Simulation summary

PBE0-D3(BJ) run on the gas-phase reaction Fe(CO)4(SMe2) → Fe(CO)4 + Me2S (remark: this method missed its lab check; a ground state's spin is unsure) finished: ΔH_diss(298 K) of the bond = 117.3 kJ mol⁻¹, ΔrS(298 K, 1 bar) = 194 J/(mol K)
CCSD(T)//PBE0-D3(BJ) run on the gas-phase reaction MgCl(OH) → MgCl + OH (remark: not checked against measurements) finished: ΔH_diss(298 K) of the bond = 453.1 kJ mol⁻¹
ωB97M(2)//PBE0-D3(BJ) run on gas-phase reaction Cu(NEt2) → Cu + NEt2 (remark: not checked against measurements) finished: ΔH_diss(298 K) of the bond = 209.1 kJ mol⁻¹
PBE0-D3(BJ) run on the gas-phase reaction AgCl(CNMe) → AgCl + CNMe, CNMe: methyl isocyanide (remark: not checked against measurements) finished: ΔH_diss(298 K) of the bond = 163.4 kJ mol⁻¹, ΔrS(298 K, 1 bar) = 146 J/(mol K)
CCSD(T)//PBE0-D3(BJ) run on gas-phase reaction WCl5(SMe2) → WCl5 + Me2S (remark: spin-orbit coupling is treated only roughly) finished: ΔH_diss(298 K) of the bond = 94.0 kJ mol⁻¹
r2SCAN-D4//PBE0-D3(BJ) run on gas-phase reaction TiF(OH)3 → TiF(OH)2 + OH (remark: not checked against measurements) finished: ΔH_diss(298 K) of the bond = 458.4 kJ mol⁻¹
CCSD(T)//PBE0-D3(BJ) run on the gas-phase reaction TeH(vinyl) → TeH + vinyl (remark: not checked against measurements; spin-orbit coupling is treated only roughly) finished: ΔH_diss(298 K) of the bond = 255.5 kJ mol⁻¹
ωB97M-V//PBE0-D3(BJ) run on gas-phase reaction InCl2(NHMe) → InCl2 + NHMe (remark: not checked against measurements) finished: ΔH_diss(298 K) of the bond = 256.5 kJ mol⁻¹, Gibbs free energy change of the reaction at 298 K and 1 bar = 206 kJ mol⁻¹, Gibbs free energy change of the reaction at 500 K and 1 bar = 170 kJ mol⁻¹, Gibbs free energy change of the reaction at 700 K and 1 bar = 135 kJ mol⁻¹